Calculations on La3YBi4 (Cmmm) with HSE06 (remark: without LO-TO splitting) yield a highest-frequency Γ mode without LO–TO splitting of 149 cm⁻¹. Calculations on Mo2SiP (Pmn2_1) with LDA yield an electronic DOS in a window of about ±0.2 eV centered on the Fermi energy of 0.577 states/eV per atom.